| formula | space group | method | result |
|---|---|---|---|
| Au3Rb2 | Immm | r2SCAN | first-neighbor distance r(Au–Au) 2.73 Å; Rb–Au nearest-neighbor distance 3.46 Å |
| Au4PtBa7 | Cm | r2SCAN | Ba–Pt nearest-neighbor distance 3.14 Å; Ba–Au nearest-neighbor distance 3.25 Å |
| Pt12Pd3Cr | P4/mmm | r2SCAN | Cr–Pt nearest-neighbor distance 2.73 Å; first-neighbor distance r(Pt–Pt) 2.73 Å; Pd–Pt nearest-neighbor distance 2.77 Å |
| MgAg5SbO6 | P-31c | r2SCAN | Sb–O nearest-neighbor distance 2.01 Å; Ag–O nearest-neighbor distance 2.12 Å; Mg–O nearest-neighbor distance 2.12 Å |